Computed values

PBEsol run on (La, Li) co-doped anatase TiO₂ (1 La_Ti + 1 Li_i in 8 f.u.), lowest arrangement found, stress-free, space group P1, the ideal anatase cell's axes a ≤ b (remark: not checked against measurements) finished: length of lattice vector a = 3.799 Å, unit-cell edge length b = 3.891 Å, lattice parameter c = 10.210 Å, formula-unit volume = 37.72 Å3, maximum deviation of the cell angles from 90° = 0.4 °
LDA run on Li and Sc co-doped wurtzite ZnO (16.7% and 16.7% of cation sites, respectively), stress-free, one quasi-random Zn32Li8Sc8O48 cell (remark: not checked against measurements) finished: unit-cell dimension a = 3.258 Å, lattice constant c = 4.909 Å
LDA run on Y-doped layered hexagonal GaN (16.7% of cation sites, layers held flat), clamped to the wurtzite phase's (0001) plane at +1% biaxial strain, one quasi-random Ga40Y8N48 cell (remark: not checked against measurements) finished: unit-cell dimension a = 3.290 Å, lattice constant c = 4.944 Å
r²SCAN run on RbAgF₃ in I4/mcm finished: length of lattice vector a = 6.177 Å, lattice parameter c = 8.663 Å [expt.: a = 6.335, c = 8.44 Å (tetragonal distorted perovskite)]